{"compound": "Sn_Ga defect near the interface between amorphous HfO2 and the amorphous InGa3Zn2O8 beneath it", "system": "1.2 Å into the amorphous InGa3Zn2O8 from interface 1", "method": "HISS", "remark": "one site in one model; shallow levels aren't counted; includes a wider rearrangement of the stack", "charge state stable throughout the band gap of amorphous InGa3Zn2O8 [e]": 1}
{"compound": "Ga_Al defect near the interface between amorphous Al2O3 and the amorphous InGa3Zn2O8 beneath it", "system": "0.2 Å into the amorphous InGa3Zn2O8 from interface 1, at a site bonded to 5 O", "method": "TASK", "remark": "one site in one model; shallow levels aren't counted", "charge state stable throughout the band gap of amorphous InGa3Zn2O8 [e]": 0.00}